With r2SCAN, we obtain for CaSiO3 in Imma, No. 74 a computed least direct gap of 5.02 eV.
Calculations on NaBiF6 in R-3 with r2SCAN yield a density of 4.58 g/cm³ and a cohesive energy of 3.42 eV/atom.
With r2SCAN, we obtain for BaZn2In2N4 in C2/m, No. 12 a formation energy of -0.25 eV/atom.
Calculations on Cs2PdF4 in P4/mmm, No. 123 with r²SCAN+rVV10 yield a shear modulus of 11 GPa and a Young's modulus of 28 GPa.
With PBE, we obtain for Gd6AlSb2 in P-62m, No. 189 a volume of 29.3 Å³/atom.
Calculations on CsAs2F7 in P-1, No. 2 with r2SCAN yield a volume of 19.4 Å³/atom.
With PBEsol, we obtain for LaPtCu in P6_3/mmc, No. 194 a volume of 20.8 Å³/atom.
With r2SCAN, we obtain for CePdGe2 in Cmcm, No. 63 a formation energy of -0.82 eV/atom.
Calculations on LiCaFeF6 in P42nm with r2SCAN (remark: the magnetic order is undecided) yield a magnetic moment of 0.56 μB/atom.
With r2SCAN, we obtain for CaUN2 in R-3m a volume of 15.3 Å³/atom.
Calculations on CCl2F2 in Fdd2, No. 43 with diffusion Monte Carlo on cohesion (with LDA's fixed nodes, against r²SCAN+rVV10) yield a correction by diffusion Monte Carlo to the cohesive energy of -0.11 eV per atom.
With HSEsol, we obtain for ThSbSe in P4/nmm a volume of 25.9 Å³/atom.
Calculations on CoSO3·H2O in P21/c with r²SCAN+rVV10 yield a density of 3.25 g/cm³, an energy above competing phases of 104 meV/atom and a cohesive energy of 4.19 eV/atom.
Calculations on Al2TiO5 in P-1, No. 2 with r²SCAN+rVV10 yield a formation energy of -3.36 eV/atom. In experiments on Al2TiO5 (Cmcm), the formation enthalpy is -2625.5 kJ/mol (298 K).
Calculations on BaMg2F6 in Fm-3m, No. 225 with HSE06 yield a computed band gap of 9.65 eV.
With r2SCAN, we obtain for Mn3Ir5P in P4/nmm a formation energy of -0.43 eV/atom.
Calculations on MnO in Iba2 with r²SCAN+U yield a largest atomic moment of 4.00 μB, a magnetisation of 0.00 T and a lead of parallel spins over the best other order of -115 meV per magnetic atom. In experiments on MnO (Fm-3m), the ordered moment is 4.79 μB (for Mn).
Calculations on Cs4Rb3Fe2F11 in I4/mmm with r²SCAN+U yield a volume of 20.6 Å³/atom.
With r2SCAN, we obtain for CuVS2 in P63mc a density of 4.83 g/cm³, an energy above competing phases of 100 meV/atom and a cohesive energy of 4.45 eV/atom.
With r²SCAN+rVV10, we obtain for NaNi3Be2Sb2 in R-3m, No. 166 a magnetic moment of 0.00 μB/atom.
Calculations on YIr3B2 in P6/mmm, No. 191 with PBE yield a density of 14.03 g/cm³, an energy above competing phases of -31 meV/atom, a cohesive energy of 7.13 eV/atom and a states at Fermi level of 0.30 per eV per atom.
Calculations on CsNa2Au3Bi2 in R-3m, No. 166 with r²SCAN+rVV10 yield a shear modulus of 10.9 GPa and a Young's modulus of 27.6 GPa.
With PBE, we obtain for SrBi2O6 in P-31m, No. 162 a density of 6.67 g/cm³, an energy above competing phases of 12 meV/atom and a cohesive energy of 4.18 eV/atom.
Calculations on PbO2 in R-3m, No. 166 with r²SCAN+rVV10 yield a magnetic moment of 0.00 μB/atom.
With r²SCAN+rVV10, we obtain for elpasolite Cs2NaLaBr6 a volume of 37.7 Å³/atom.
With a fit to the RPA's screening (on r²SCAN's bands), we obtain for K3As in P63/mmc an inverse range of the screening of 1.02 Å⁻¹.
With r²SCAN+rVV10, we obtain for MnAsO4·H2O in C2/c, No. 15 a magnetic moment of 0.00 μB/atom.
With r²SCAN+rVV10, we obtain for Rb2Sc2SnSe5 in P21/m a formation energy of -1.55 eV/atom.
Calculations on Hg3AlF6 in R-3m, No. 166 with r2SCAN yield a magnetic moment of 0.00 μB/atom.
With r²SCAN+rVV10, we obtain for PbAu2Br4 in P-1 a density of 6.89 g/cm³, an energy above competing phases of 39 meV/atom and a cohesive energy of 2.86 eV/atom.
Calculations on BaCrF5 in C2/c with r²SCAN+rVV10 yield a computed band gap of 2.78 eV.
With r²SCAN+rVV10, we obtain for Ga3PSe3 in Pc a magnetic moment of 0.00 μB/atom.